one sodium atom on free-standing monolayer 1H-MoS₂ with oxygen in place of one sulfur of the upper face, transition-state structure for through-plane migration across the sheet by r²SCAN+rVV10 => shortest Na-S distance 2.42 Å, deformation energy of the sheet 6.92 eV